Within PET-OMat-S (machine-learned potential), LiSbSe2 [Pmmm] is found to have a ΔE relative to the I41/amd configuration of 34.85 meV atom⁻¹.
tetragonal BiNaS2 [No. 123] was studied in PBEsol, where its ΔE relative to the I41/amd configuration equals 72.72 meV atom⁻¹.